tetragonal BaCdPF [P4/nmm] / HSE06+SOC / Seebeck coefficient S (undoped, DOS scattering, 900 K): -956 uV/K
rhombohedral scandium iodate (Sc(IO3)3) [R-3], electron carriers / HSE06+SOC / thermoelectric power (TEP) at 900 K with doping of 1e+18 per cubic centimetre: -777 uV/K / thermoelectric power (TEP) at 900 K with doping of 1e+19 per cubic centimetre: -578 uV/K / thermoelectric power (TEP) at 900 K with doping of 1e+20 per cubic centimetre: -380 uV/K / thermoelectric power (TEP) at 900 K with doping of 1e+21 per cubic centimetre: -185 uV/K
L12 scandium trialuminide, Sc 2p level, reference: scandium, in space group 194 / r2SCAN meta-GGA / Fermi-referenced E_B: 398.05 eV / binding energy shift ΔE_B: -0.25 eV / initial-state contribution to the binding energy shift: -0.50 eV / final-state contribution to the core-level shift: 0.25 eV
rhombohedral Cs3Ho2Br9 [R-3c] / r2SCAN and r2SCAN+rVV10 / highest polar LO phonon frequency: 210 cm⁻¹
orthorhombic Sr2MgBiSb [Cmc2_1] / r2SCAN+rVV10 and r2SCAN / Frohlich constant for electrons: 0.714 / E_b (electron polaron): 14 meV / electron polaron effective mass: 0.34 m₀ / Fröhlich polaron coupling constant for holes: 0.864 / binding energy E_pol of a hole polaron: 17 meV / mean longitudinal optical phonon energy: 19 meV
Sm2(CN2)3 [C2/m], at 300 K / r2SCAN meta-GGA / ω at 50% κ_ph accumulation (100 nm grains): 81 cm⁻¹ / ω at 90% κ_ph accumulation (100 nm grains): 172 cm⁻¹
tetragonal MgCdTe2 [I-42d], Cd 3d5/2 level / HSE06 hybrid DFT / binding energy with respect to the top of the valence band: 401.92 eV
orthorhombic K2AgTaS4 [Fddd], hole-type charge carriers / HSE06+SOC / maximum PF/τ at room temperature: 9.7 ×10¹⁰ W/(m K² s) / maximum PF/τ at 600 K: 23 ×10¹⁰ W/(m K² s) / maximum PF/τ at 900 K: 35 ×10¹⁰ W/(m K² s)
tetragonal CdGa2SnAs4 [I-42m] / r2SCAN+SOC (remark: The undoped crystal's own electrons and holes change the coefficient by 10 μV/K or more up to 10¹⁹ per cm³ at 600 K and up to 10¹⁹ at 900 K, and the second set's often at heavier doping and lower temperature too. Those values, of which some even have their sign reversed, hang on the gap, and on giving electrons and holes the same relaxation time. r2SCAN usually makes a gap too narrow. HSE06 gives these bands a gap of 0.57 eV) / intrinsic carrier concentration at room temperature: 1.6e+16 cm⁻³ / intrinsic carrier concentration at 600 K: 4.2e+17 cm⁻³ / intrinsic carrier concentration at 900 K: 1.8e+18 cm⁻³
rhombohedral KAl(CO3)2 [R-3], at a temperature of 600 K / r2SCAN meta-GGA / κ_lat (a axis): 3.6 W/(m·K) / phonon thermal conductivity along b: 3.6 W/(m·K) / lattice part of the thermal conductivity along c: 0.92 W/(m·K)
RbOH [Cmc21], holes / HSE06+SOC / maximum PF/τ at room temperature: 9.6 ×10¹⁰ W/(m K² s) / maximum PF/τ at 600 K: 25 ×10¹⁰ W/(m K² s) / maximum PF/τ at 900 K: 32 ×10¹⁰ W/(m K² s)
cubic copper(III) fluoride (CuF3) [Im-3] / r2SCAN and HSE06 / static dielectric constant: 6.9
BaAu2GeS4 [I222], at 600 K / r2SCAN+rVV10 / ω at 50% κ_ph accumulation (100 nm grains): 31 cm⁻¹ / ω at 90% κ_ph accumulation (100 nm grains): 73 cm⁻¹
monoclinic Sr4V4O11 [Pm] / r2SCAN+U and HSE06 / stiffness coefficient c11: 236 GPa / stiffness coefficient c12: 102 GPa / stiffness coefficient c13: 73.7 GPa / stiffness coefficient c22: 285 GPa / stiffness coefficient c23: 98.2 GPa / stiffness coefficient c33: 239 GPa
rhombohedral Ba3Tm4O9 [R32] / r2SCAN meta-GGA / phonon free energy at 50 K: 47 meV per atom / phonon free energy at 100 K: 43 meV per atom / phonon free energy at 200 K: 27 meV per atom / phonon free energy at 298 K: 2 meV per atom / phonon free energy at 600 K: -114 meV per atom / phonon free energy at 1000 K: -326 meV per atom
orthorhombic Ga2SnGeS6 [Fdd2] / r2SCAN+rVV10 / heat of formation: -0.59 eV per atom